Calculated properties

Within HSE12s, HfFePd$_{6}$ in No. 123 (-2.4% (001) biaxial strain, out-of-plane dimension fixed) is found to have a density of states within about 0.2 eV of the Fermi level of 0.191 states/eV per atom, a spin polarisation near the Fermi level of -2.99 % and a largest spin moment on one atom of 4.053 μB.

Ta4IrAg3 in Pmmm was studied in DFT (PBEsol), where its density of states within about 0.2 eV of the Fermi level equals 0.728 states/eV per atom, its shear modulus (Hill average) equals 75.05 GPa, its Young's modulus (Hill average) equals 200.6 GPa, its Poisson's ratio (Hill average) equals 0.337, its longitudinal speed of sound in a polycrystal equals 4.419 km/s and its transverse speed of sound in a polycrystal equals 2.192 km/s.